Calculated properties

Sr<sub>2</sub>HfTiO<sub>6</sub> (No. 225) / r2SCAN meta-GGA / V/N: 13 Å^3/atom
Hg<sub>2</sub>P<sub>2</sub>Se<sub>6</sub> (No. 15) / r2SCAN+rVV10 / average net Bader charge per Hg atom: 0.45 e / average net Bader charge per P atom: 0.41 e / average net Bader charge per Se atom: -0.29 e
SrMg5Br12 (C2/m) / r2SCAN+rVV10 / electron effective mass m*: 0.32 mₑ
Ni3Rh (I4/mmm) / r2SCAN meta-GGA / volume scaling exponent of the magnetic moment: 0.79 / bulk modulus: 224 GPa